Formula	Space group	Method	Remark	Calculated energy gap [eV]
FePd4	I4/m	r2SCAN	-	0.00
Sc2SiTe	#166	HSE06	-	0.00
K3AuSn4	#59	HSE06	-	0.83
anti-K2NiF4-type Sr4Sb2O	-	HSE06	-	1.54
Rb2NaAsF6	#225	HSE06	-	5.99
SrLa2O4	Fd-3m	HSE06	-	5.16
Ti3Ir3Al2	R3m	r2SCAN	-	0.09
Ba3Ga2O5F2	#139	r2SCAN	-	2.20
Ga8Sb7P	#216	HSE06	without spin-orbit coupling	0.27
SrLaMgTaO6	Pc	HSE06	-	5.83
Sr3GeN3	#148	HSE06	-	0.79
Ca3SiBr2	#12	HSE06	-	1.02
Zr4TaN4	#87	r2SCAN	-	0.00
LaMoN3	R3c	HSE06	-	2.06
methane	#217	evGW0	-	13.01
NaMoO3F	#11	HSE06	-	4.79